First-principles data

intermetallic MgPd$_3$Ag (C2/c) | r2SCAN | bulk modulus: 134 GPa